r2SCAN predicts that CdHgSnSiP4 (space group Ama2) has an average distance from Cd to its 4 nearest neighbors of 2.595 Å.

r2SCAN gives Hg3CdZnSTe4 (space group Cm) an average distance from Cd to its 4 nearest neighbors of 2.763 Å and an average distance from Zn to its 4 nearest neighbors of 2.586 Å.